DFT results

PET-OMAD-S (machine-learned potential) predicts that MgZnO2 [P3m1] has a compression modulus of 128 GPa.

DFT (PBEsol) predicts that zinc-blende CdTe [F-43m] has a mh* (harmonic average over directions) of 0.136 m0. Measurements on it find a hole mass of 0.66 m_e (zincblende, 77 K).